tetragonal Ni6CoSi7 (space group No. 123) by r²SCAN → density of states N(E) averaged over approximately E_F ± 0.4 eV 0.347 states/eV per atom
orthorhombic V6MnCo (space group No. 65), ε_biax = +1.5% in the (010) plane, all other strains zero by HISS → density of states N(E) averaged over approximately E_F ± 0.4 eV 0.724 states/eV per atom
monoclinic NiV2S4 (space group No. 12) by AM05 → density of states N(E) averaged over approximately E_F ± 0.4 eV 0.685 states/eV per atom
rhombohedral ScHf2Cr9 (space group No. 166) by GGA-PBEsol → density of states N(E) averaged over approximately E_F ± 0.4 eV 0.833 states/eV per atom
Hf2MnPt9 (space group P4/mmm), no spin by r²SCAN → density of states N(E) averaged over approximately E_F ± 0.4 eV 0.898 states/eV per atom
LiCa5Zn5Sn (space group Imm2) by HISS → density of states N(E) averaged over approximately E_F ± 0.4 eV 0.417 states/eV per atom
monoclinic Ba4Au2O (space group No. 11) by vdW-DF-C09 → density of states N(E) averaged over approximately E_F ± 0.4 eV 0.576 states/eV per atom
Mn5Rh (space group Cmmm) by GGA-PBEsol → density of states N(E) averaged over approximately E_F ± 0.4 eV 1.104 states/eV per atom, Hill-averaged shear modulus G_H 126.7 GPa, Hill Young's modulus E_H 307.7 GPa, Γ-point frequency of the computational cell's topmost phonon branch 288.0 cm-1, maximum local spin moment 2.397 μB, polycrystalline Poisson's ratio ν (Hill average) 0.214
hexagonal ScFeSb (space group No. 186), spins antiparallel between neighbouring (0001) planes by SOGGA → density of states N(E) averaged over approximately E_F ± 0.4 eV 1.020 states/eV per atom, maximum local spin moment 0.000 μB, energy relative to the ferromagnetically initialized state 55.60 meV per Fe atom
tetragonal Ca2ScPt7P3 (space group No. 119) by r2SCAN+SOC → density of states N(E) averaged over approximately E_F ± 0.4 eV 0.295 states/eV per atom
orthorhombic ZrNbFe2P2 (space group No. 31), +4.5% [001]/[010] shear strain by HSE (remark: doubtful: the average over energy may be far from the value at the Fermi level itself, and can even change the other way) → density of states N(E) averaged over approximately E_F ± 0.4 eV 0.383 states/eV per atom
monoclinic ordered YSn0.75Si1.25 (space group No. 5) by r²SCAN → density of states N(E) averaged over approximately E_F ± 0.4 eV 0.386 states/eV per atom
tetragonal CoAu2Ni3Si6 (space group No. 99) by TPSS → density of states N(E) averaged over approximately E_F ± 0.4 eV 0.354 states/eV per atom
trigonal WMo2TiSe8 (space group No. 156), +3.6% strain along the [11-20] axis, no transverse cell relaxation by r²SCAN → density of states N(E) averaged over approximately E_F ± 0.4 eV 0.152 states/eV per atom
tetragonal HgFeC4N4S4 (space group No. 82) by WC → density of states N(E) averaged over approximately E_F ± 0.4 eV 0.198 states/eV per atom, spin polarization near the Fermi level -99.97 %, maximum local spin moment 3.291 μB
rhombohedral CuGa4MnSe8 (space group No. 160) by r²SCAN → density of states N(E) averaged over approximately E_F ± 0.4 eV 0.167 states/eV per atom, spin polarization near the Fermi level 78.52 %, maximum local spin moment 4.050 μB
tetragonal FeCo2Ni9 (space group No. 123), P = 8 GPa by r²SCAN → density of states N(E) averaged over approximately E_F ± 0.4 eV 0.943 states/eV per atom, spin polarization near the Fermi level -71.26 %, maximum local spin moment 3.148 μB, orbital magnetic moment of the most magnetic element 0.051 μB
Ta4ReSe10 (space group Cm) by r2SCAN+rVV10 → density of states N(E) averaged over approximately E_F ± 0.4 eV 0.397 states/eV per atom
triclinic Ti4NbW3Cu4 (space group No. 2) by GGA-PBEsol → density of states N(E) averaged over approximately E_F ± 0.4 eV 0.665 states/eV per atom
tetragonal Lu2CoGa8 (space group No. 123) by LDA → density of states N(E) averaged over approximately E_F ± 0.4 eV 0.339 states/eV per atom
TiNb15 (space group Pm-3m), +2.4% biaxial strain in the (110) plane by r²SCAN → density of states N(E) averaged over approximately E_F ± 0.4 eV 1.360 states/eV per atom, strain-induced change in total energy 6.371 meV per atom, average in-plane stress (σ_xx + σ_yy)/2 (tensile > 0) 1.837 GPa
orthorhombic MnAl6 by vdW-DF-cx → density of states N(E) averaged over approximately E_F ± 0.4 eV 0.332 states/eV per atom
Ag3Au5Al6 (space group Amm2), at 2.5 GPa by MVS (remark: doubtful) → density of states N(E) averaged over approximately E_F ± 0.4 eV 0.194 states/eV per atom
monoclinic Na2VS2F (space group No. 12), P = 4 GPa by r²SCAN → density of states N(E) averaged over approximately E_F ± 0.4 eV 0.310 states/eV per atom, maximum local spin moment 1.599 μB
monoclinic WMo2TaO8 (space group No. 10), +2.25% [100]/[001] shear strain by GGA-PBEsol → density of states N(E) averaged over approximately E_F ± 0.4 eV 0.415 states/eV per atom, strain-induced change in total energy 5.504 meV per atom, tangential stress 7.126 GPa
hexagonal ordered HfZrCSe0.5S0.5 (space group No. 187), P-6m2 ordered phase, 32% dissimilar pairs by r2SCAN-L → density of states N(E) averaged over approximately E_F ± 0.4 eV 0.222 states/eV per atom
monoclinic C14H10N4S4 (space group No. 12), under uniaxial strain of -2.4% in the [001] direction by rVV10 → density of states N(E) averaged over approximately E_F ± 0.4 eV 0.177 states/eV per atom, strain-induced change in total energy 1.176 meV per atom, uniaxial stress (tension positive) -1.598 GPa
rhombohedral MoAl5 (space group No. 167) by HSE → density of states N(E) averaged over approximately E_F ± 0.4 eV 0.222 states/eV per atom, relative energy vs. the P321 polymorph 2.72 meV per atom
trigonal Ru5Pt2Si2Ge2 (space group No. 156), P = 5 GPa by r²SCAN → density of states N(E) averaged over approximately E_F ± 0.4 eV 0.706 states/eV per atom
monoclinic V3Rh2 (space group No. 15) by GGA-PBEsol → density of states N(E) averaged over approximately E_F ± 0.4 eV 1.214 states/eV per atom, Γ-point frequency of the computational cell's topmost phonon branch 306.2 cm-1
monoclinic CoPtNi6Si8 (space group No. 6), (001) in-plane biaxial strain of -2% by r²SCAN → density of states N(E) averaged over approximately E_F ± 0.4 eV 0.259 states/eV per atom, strain-induced change in total energy 8.397 meV per atom, average in-plane stress (σ_xx + σ_yy)/2 (tensile > 0) -5.082 GPa
tetragonal Ni8B3C (space group No. 89) by HISS → density of states N(E) averaged over approximately E_F ± 0.4 eV 0.326 states/eV per atom